Simulation summary

We ran r2SCAN0 on C₅H₁₃N₃O₃ in P1̄ (+2% equibiaxial strain in (001)) and found that its calculated Eg (direct) is 6.817 eV.